[GGA-PBEsol] AlGa2Pt4Y [R-3m], Al-site In (In_Al), sublattice concentration 1/4 (remark: doubtful: two programs disagree under PBEsol): substitution energy E_sub = 1.98 eV
[r2SCAN+D3(BJ)] VS2 [Cmcm]: magnetization M = 0.32 Bohr magnetons per atom
[DFT-LDA] Al3In4N7 [I-4m2], In-site Pb (Pb_In) (site 1 of 2), 25% Pb-doped (remark: doubtful): M_tot per cell = 0.126 μB, largest local magnetic moment (spin contribution) = 0.046 μB
[HSE06 hybrid DFT] chalcopyrite MgSiP2, Mg-site Re (Re_Mg), 25% Re-doped (remark: doubtful): M_tot per cell = 0.974 μB, largest local magnetic moment (spin contribution) = 0.577 μB
[r2SCAN+D3(BJ)] Ti2Zr2TeSe4S3 [Pm]: mean nearest-neighbour (NN) distance of sulfur for a coordination number of 3 = 2.501 angstrom, mean nearest-neighbour (NN) distance of tellurium for a coordination number of 3 = 2.821 angstrom
[r2SCAN meta-GGA] La4Ge3 [I-43d], neutral Ge vacancy (V_Ge), 28 atoms/cell: average displacement of first-nearest-neighbor atoms away from the defect site = 0.071 angstrom, maximum host-atom displacement = 0.130 angstrom
[r2SCAN+rVV10] PtFe3 [Pm-3n]: DOS within ~0.4 eV of EF = 0.499 states/eV per atom, spin polarization near EF = -46.62 %, largest local magnetic moment (spin contribution) = 3.075 μB [experiment: PtFe3 (Cu3Au type, Pm-3m): ordered moment = 2.7 μB (for Fe, 4.2 K, atomically ordered)]
[GGA-PBEsol] Sr5Mg [P-62m], (10-10) surface, 18.2 Å film: work function φ = 2.56 eV